Simulation summary

- CaPdSb [F-43m, cubic], (1 1 0) surface plane: r2SCAN work function 3.45 eV
- BaPd [Fm-3m, cubic], (1 0 0) surface plane: r2SCAN+rVV10 work function 3.04 eV
- HfVGe [I4/mmm, tetragonal], (0 0 1) surface plane: r2SCAN+rVV10 work function 3.17 eV
- CsPt5 [P6/mmm], (10-10) surface: PBE work function 3.00 eV
- DyMnSi [Pnma, orthorhombic], (1 0 1) surface plane: r2SCAN work function 3.09 eV
- Au5Ga [P63/mcm], (10-10) surface: r2SCAN work function 4.70 eV
- Pr2FeAl4Si2 [I4/mmm, tetragonal], (0 0 1) surface plane: r2SCAN work function 2.75 eV
- tetragonal Mo2N, (1 0 0) surface plane: r2SCAN+rVV10 work function 4.06 eV [measured: Mo2N (phase not stated): work function = 5.33 eV]
- ScPd [Pm-3m, cubic], (1 1 0) surface plane: PBE work function 3.59 eV
- WOSe2 [Cmme, orthorhombic], (0 0 1) surface plane: r2SCAN+rVV10 work function 5.65 eV
- Pd3Tl [Pm-3m, cubic], (1 1 1) surface plane: r2SCAN+rVV10 work function 4.79 eV
- YRhAs [Pnma], (101) surface: r2SCAN work function 3.14 eV
- Li2BaGe [Pmmn, orthorhombic], (1 1 1) surface plane: PBE work function 2.74 eV
- BaMgPt [Pnma, orthorhombic], (1 0 1) surface plane: r2SCAN work function 2.27 eV
- D022 VNi3 [I4/mmm, tetragonal], (1 1 2) surface plane, without spin polarization: PBE work function 4.97 eV
- RhInSn [I4/mmm], (100) surface: r2SCAN work function 4.45 eV
- SrY4In5 [P4/mmm, tetragonal], (0 0 1) surface plane, different surface termination: PBE work function 2.34 eV
- YRhZn [Pnma, orthorhombic], (1 0 0) surface plane: r2SCAN+rVV10 work function 3.06 eV
- KTh3As4 [R-3m, rhombohedral], (0001) surface plane: r2SCAN work function 1.11 eV
- LiLa2Ir3 [R-3m, rhombohedral], (0001) surface plane: PBE work function 2.32 eV
- CeZr2Mo6 [P-3m1], (0001) surface: PBE work function 2.61 eV
- Pa3Np [Pm-3m, cubic], (1 1 1) surface plane: PBE work function 3.29 eV
- La2Th4Tc9Os3 [R-3m, rhombohedral], (0001) surface plane: PBE work function 2.42 eV
- LaNiSn [Pnma, orthorhombic], (2 1 1) surface plane, without spin polarization: r2SCAN work function 3.47 eV